DFT results

| crystal | space group | method | result |
|---|---|---|---|
| V3SIBr6 | Cm | r2SCAN+U+rVV10 | EFG V_zz (S) -1.40 ×10²¹ V/m²; (V_xx − V_yy)/V_zz at the S site 0.92; magnitude of e²qQ/h at the S site 2.34 MHz; highest S NQR frequency 1.33 MHz; EFG V_zz (I) -3.44 ×10²¹ V/m²; (V_xx − V_yy)/V_zz at the I site 0.60 |
| ZrP2Se7 | Fddd | r2SCAN+rVV10 | EFG V_zz (Zr) -6.01 ×10²¹ V/m²; (V_xx − V_yy)/V_zz at the Zr site 0.96; magnitude of e²qQ/h at the Zr site 25.6 MHz; highest Zr NQR frequency 6.81 MHz; EFG V_zz (P) 2.55 ×10²¹ V/m²; (V_xx − V_yy)/V_zz at the P site 0.83 |
| Y3RhIr2In2Sn | Amm2, No. 38 | r²SCAN | imaginary part of the interband dielectric function at 3 eV 14; imaginary part of the interband dielectric function at 5 eV 8.9 |
| Li2Ca2US6 | C2/m, No. 12 | r2SCAN shifted to the HSE06 gap | calculated onset energy in excess of the band gap E_g 0.23 eV; photon energy at which the direct absorption coefficient reaches 10 μm⁻¹ 2.94 eV; direct optical absorption coefficient α at λ = 589 nm 0.00 per μm; ideal PCE at 0.5 μm absorber thickness (direct transitions only) 9.4 % |
| glaserite-type K3YbV2O8 | - | r²SCAN | electron effective mass in the ab plane 34 m₀ |
| Sr3WN4 | Pmn2_1, No. 31 | r²SCAN | stiffness matrix element C11 113 GPa; stiffness matrix element C12 83.1 GPa; stiffness matrix element C13 64.1 GPa; stiffness matrix element C22 118 GPa; stiffness matrix element C23 62.7 GPa; stiffness matrix element C33 78.6 GPa |
| C2H7N7 | Pnma, No. 62 | r2SCAN+rVV10 | effective mass of electrons along the crystallographic c axis 2.4 m₀; electron mass parallel to the b-axis 4.0 m₀; electron effective mass along a 6.1 m₀ |
| Sc3HfIn | P2_1/m, No. 11 | r²SCAN | largest on-site spin moment (sphere-integrated) 0.42 Bohr magnetons |
| BaCu4SeS2 | P4/mmm | r²SCAN | mean atomic volume 18 Å³ per atom |
| LaYIn4 | F-43m | r²SCAN | Drude plasma energy ħΩ_p 3.34 eV; r.m.s. Fermi speed 4.99 ×10⁵ m/s; bulk resistivity × electron mean free path 24.5 ×10⁻¹⁶ Ω m² |
| Rb2EuBr4 | Pbam | HSE | calculated smallest direct gap 3.12 eV |
| Sr6AsS4 | Cmcm, No. 63 | r2SCAN+rVV10 | electron population outside the atomic regions per formula unit 0.31 |
| Ca3Pd2Ga7 | R-3m, No. 166 | r²SCAN | mean atomic volume 19 Å³ per atom |
| Dy3Ni6Si2 | Im-3m, No. 229 | r²SCAN | imaginary part of the interband dielectric function at 3 eV 11; imaginary part of the interband dielectric function at 5 eV 8.0 |
| Ta3W3B4 | Amm2, No. 38 | r²SCAN | average volume of tantalum atoms by Bader partitioning 12.1 Å^3; average volume of tungsten atoms by Bader partitioning 14.6 Å^3; average volume of boron atoms by Bader partitioning 9.9 Å^3 |
| YHf4Ir5 | P4/mmm | r²SCAN | average Bader charge of Y 1.68 e; average Bader charge of Hf 1.80 e; average Bader charge of Ir -1.78 e |
| Ti6C3O2 | C2/m | r²SCAN | distance between the nearest titanium and carbon atoms 2.04 Å; distance between the nearest titanium and oxygen atoms 2.16 Å |
| Rb2Ni2PtS4 | Fmmm, No. 69 | r2SCAN shifted to the HSE06 gap | index of refraction for a-polarized light (589 nm) 2.71; b-axis refractive index at 589 nm 2.75; refractive index at 589 nm for light polarized along c 2.71 |
| Sr2Pd4Zn3Ga | P-4m2, No. 115 | r²SCAN | average Bader charge of Sr 1.41 e; average Bader charge of Pd -0.86 e; average Bader charge of Zn 0.13 e; average Bader charge of Ga 0.21 e |
| Y5NbN6 | C2/m | r²SCAN | real part ε_1 of the complex permittivity for 633 nm light 1.3; Im(ε) at 633 nm 2.7 |
| NbHSeS | R3m, No. 160 | r²SCAN | E_g (r2SCAN, no SOC) 1.69 eV |
| NiPuBr6 | C2/m | r2SCAN+U+rVV10 shifted to the HSE06 gap | refractive index n (λ → ∞) 2.17; ion-clamped dielectric constant 4.73; n(589 nm) 2.45; long-wavelength birefringence 0.224; double refraction for 589 nm light 0.497; photon energy at which the direct absorption coefficient reaches 1 μm⁻¹ 1.90 eV |
| Pd9Ga2Bi | P4/mmm, No. 123 | r²SCAN | unscreened intraband plasma energy 3.13 eV; minimum Drude plasma frequency over polarization directions 3.07 eV; localized surface plasmon resonance quality factor −ε_1/ε_2 at 633 nm 0.25; solar absorptivity of the opaque material 36 %; visible light transmittance of a 10 nm film 14 %; bandwidth of hyperbolic dispersion 0.00 eV |
| CsSb4O6Br | P6/mmm | r2SCAN+rVV10 | E_above_hull 55 meV atom⁻¹; atomization energy per atom 4.04 eV atom⁻¹; calculated density 4.83 g/cm³; formation energy with SOC -1.485 eV atom⁻¹ |